Simulation summary

Compound	Space group	System	Method	Calculated widest band gap in the vicinity of the Fermi level [eV]	Calculated ε(lowest unoccupied) − ε(highest occupied) [eV]	measured
cinnabar HgTe	P3121	Se substituting for Te, 1 in 12	HSE06@PBE	0.796	0.796	undoped HgTe (zincblende, F-43m): band gap 0.0 eV (298 K, zero-gap, direct)